compound; symmetry; case; method; remark; maximum atomic displacement in the host lattice [Å]
ordered ZnSe0.5Te0.5; R3m, no. 160; neutral selenium self-interstitial (Se_i), under +0.5% of biaxial strain in the (0001) plane ({111} on the underlying cubic axes), 28-atom cell; PBEsol; -; 1.293
Mo3CrN4; P-3m1, no. 164; neutral nitrogen self-interstitial (N_i), 32-atom cell; PBE; doubtful; 0.453